First-principles data

At the PBEsol level, the nickel indium tin antimonide Ni4InSn2Sb (space group I4/mmm) (remark: without LO-TO splitting) shows an ω_max(Γ) of 206 1/cm.

According to r²SCAN, the Pt-Al compound Pt2Al3 (space group P-3m1) (under uniaxial strain of +2.4% in the [0001] direction, other dimensions fixed) (remark: without LO-TO splitting) has an ω_max(Γ) of 330 1/cm.

According to SevenNet-0 (machine-learned potential), Nb6AlGa (space group Amm2) (remark: without LO-TO splitting) has an ω_max(Γ) of 274 1/cm.

At the PBEsol level, NaCl-type NpTe (remark: without LO-TO splitting) shows an ω_max(Γ) of 158 1/cm.

At the PBEsol level, Hf2FeIr2CoGa2 (space group P-4m2) (remark: without LO-TO splitting) shows an ω_max(Γ) of 221 1/cm.

According to PBEsol, TaTiCo6 (space group Pmm2) (remark: without LO-TO splitting) has an ω_max(Γ) of 276 1/cm.

At the PBEsol level, the rhodium zinc antimonide Rh4Zn3Sb (space group I4/mmm) (remark: without LO-TO splitting) shows an ω_max(Γ) of 230 1/cm.

At the PET-OMAD-S (machine-learned potential) level, TaMoAsSb (space group Imm2) (remark: without LO-TO splitting) shows an ω_max(Γ) of 255 1/cm.

According to PET-OMat-S (machine-learned potential), Mn5CoNi (space group R3m) (remark: without LO-TO splitting) has an ω_max(Γ) of 264 1/cm.

According to EAM (force field), Mo4Al (space group I4/m) (remark: without LO-TO splitting) has an ω_max(Γ) of 294 1/cm.

At the vdW-DF2 level, HfNAt (space group Pmmn) (remark: without LO-TO splitting) shows an ω_max(Γ) of 608 1/cm.

At the PBEsol level, the Cr-Pt compound CrPt (space group Pmma) (remark: not the ground state; doubtful; without LO-TO splitting) shows an ω_max(Γ) of 268 1/cm.

According to PET-MAD-S 1.6 (machine-learned potential), ordered In0.25Ga0.75P0.75Sb0.25 (space group P3m1) (remark: without LO-TO splitting) has an ω_max(Γ) of 376 1/cm.

At the PBEsol level, the cesium rubidium technetium oxide CsRb2TcO4 (space group I-42m) (remark: without LO-TO splitting) shows an ω_max(Γ) of 791 1/cm.

At the CHGNet 0.3.0 (machine-learned potential) level, BaVAs2O8 (space group C2/m) (remark: without LO-TO splitting) shows an ω_max(Γ) of 831 1/cm.

At the PET-OMat-S (machine-learned potential) level, the La-Pt-Ag compound LaPt4Ag (space group F-43m) (remark: without LO-TO splitting) shows an ω_max(Γ) of 217 1/cm.

According to optB88-vdW, the Ca-Mg-Tl-Al compound CaMgTl2Al (space group I-4m2) (remark: without LO-TO splitting) has an ω_max(Γ) of 238 1/cm.

According to PBEsol, the titanium indium telluride Ti2InTe4 (space group P2/m) (remark: without LO-TO splitting) has an ω_max(Γ) of 282 1/cm.

According to PET-OMat-S (machine-learned potential), the Mo-Co compound Mo7Co (space group Im-3m) (remark: without LO-TO splitting) has an ω_max(Γ) of 265 1/cm.

According to MACE-MPA-0 (machine-learned potential), Mg3Hg5S8 (space group R3m) (remark: without LO-TO splitting) has an ω_max(Γ) of 334 1/cm.

At the PET-MAD-S 1.6 (machine-learned potential) level, ordered Cd0.25Hg0.75S0.75Se0.25 (space group Amm2) (remark: without LO-TO splitting) shows an ω_max(Γ) of 275 1/cm.

At the PET-OMat-S (machine-learned potential) level, FeCo5Ga6 (space group Immm) (remark: without LO-TO splitting) shows an ω_max(Γ) of 270 1/cm.

According to PBEsol, the Cu-Ag compound CuAg (space group Pmma) (remark: without LO-TO splitting) has an ω_max(Γ) of 209 1/cm.

At the PBEsol level, the Y-Ga compound YGa3 (space group Pm-3m) (remark: without LO-TO splitting) shows an ω_max(Γ) of 212 1/cm.

According to SevenNet-l3i5 (machine-learned potential), the iridium aluminum silicide Ir6Al5Si (space group Cmmm) (remark: without LO-TO splitting) has an ω_max(Γ) of 395 1/cm.

At the SevenNet-0 (machine-learned potential) level, the V-Co compound V2Co (space group I4/mcm) (remark: without LO-TO splitting) shows an ω_max(Γ) of 352 1/cm.

According to PET-OMat-S (machine-learned potential), ordered Cs0.5Na0.5Te0.5Se0.5 (space group P3m1) (remark: without LO-TO splitting) has an ω_max(Γ) of 226 1/cm.

At the PBEsol level, the Zr-Pd-Sn compound Zr2Pd2Sn (space group P4/mbm) (remark: without LO-TO splitting) shows an ω_max(Γ) of 226 1/cm.

At the MACE-MPA-0 (machine-learned potential) level, Sn2BO3Br (space group P321) (remark: without LO-TO splitting) shows an ω_max(Γ) of 1106 1/cm.

At the SevenNet-0+D3(BJ) (machine-learned potential) level, Ac2SiCl2 (space group P-3m1) (remark: without LO-TO splitting) shows an ω_max(Γ) of 250 1/cm.

At the PBEsol level, ordered Zr0.5Ti0.5C (space group P-3m1) (remark: without LO-TO splitting) shows an ω_max(Γ) of 691 1/cm.

At the PET-MAD-S 1.6 (machine-learned potential) level, Ca2AgBiSe4 (space group P2/m) (remark: without LO-TO splitting) shows an ω_max(Γ) of 220 1/cm.